{"formula": "ruthenium (0001) (clean starting surface, added chlorine coverage 15.9 nm⁻²)", "case": "recoil ejection of Cl from the surface, 0.76 nm² slab at 0 K, outermost Cl launched along the outward normal, 1 bond to substrate Ru", "xc": "r²SCAN molecular dynamics", "remark": "not checked against measurements", "estimated final outward KE of ejected Cl following a recoil of 3.496 eV [eV]": 0.09, "estimated final outward KE of ejected Cl following a recoil of 4.097 eV [eV]": 0.87}